At the HSE06+BSE level, tetragonal SrC2 (I4/mmm) (+2.4% biaxial strain in the (110) plane) shows an electron–hole binding energy of the lowest direct excitonic state of 0.756 eV and a refractive index at λ = 589 nm from the Bethe–Salpeter equation of 1.981.
According to r2SCAN+D3(BJ), Sr2GeN2F2 (#164) has a lowest optical-branch frequency at the BZ center (negative for an imaginary mode) of 68.72 cm⁻¹, a mean clamped-ion dielectric constant of 3.092 and a static refractive index n(0) averaged over directions of 1.758.
According to MACE-MPA-0+D3(BJ) (machine-learned potential), scandium aluminum nitride (ScAlN2) (#129) has a heat of formation of -1.64 eV per atom.
According to mBEEF, iron nitride (FeN4) (#2) has a volume per atom of 7.6 Å³ per atom.